Computed values

| crystal | case | theory | remark | result |
|---|---|---|---|---|
| Hf0.5Zr0.5O2:Co (9.38 cat%) in the monoclinic P21/c phase with compensating V_O on 4.69% of sites | stress-free, one quasi-random Zr15Hf14Co3O61 cell | r2SCAN+rVV10 | - | effective coordination number of Co 5.7; mean bond length of Co 2.116 Å; effective coordination number of Hf 6.5; mean bond length of Hf 2.112 Å; effective coordination number of Zr 6.5; mean bond length of Zr 2.133 Å |
| Co-substituted Pbca ZrO2 (antipolar orthorhombic), Co/(all cations) = 3.12%, compensating O vacancy site fraction = 1.56% | stress-free, one quasi-random Zr31CoO63 cell | r2SCAN+rVV10 | - | effective coordination number of Co 5.9; mean bond length of Co 2.140 Å; effective coordination number of Zr 6.8; mean bond length of Zr 2.145 Å; effective coordination number of O 3.4; mean bond length of O 2.144 Å |
| Co-doped, O-deficient tetragonal HfO2 (P42/nmc) with Co on 6.25% of cation sites and compensating vacancies on 3.12% of O sites | stress-free, one quasi-random Hf30Co2O62 cell | r2SCAN+rVV10 | the tetragonal cell is distorted, and is tetragonal only on average | effective coordination number of Co 5.0; mean bond length of Co 2.061 Å; effective coordination number of Hf 6.7; mean bond length of Hf 2.132 Å; effective coordination number of O 3.4; mean bond length of O 2.130 Å |